crystal & symmetry & case & functional & result \\
\hline
C1 Nd1 P1 Ru2 & Cmcm & - & r²SCAN & net magnetization 0.6 μ_B/atom \\
Ca1 N2 Si1 & I-42d & $\mathrm{Bi_{Si}}$ defect, substitution level 1/16 & LDA & cell spin magnetic moment 1 Bohr magnetons; max. atomic spin moment m$_s$ 0.179 Bohr magnetons \\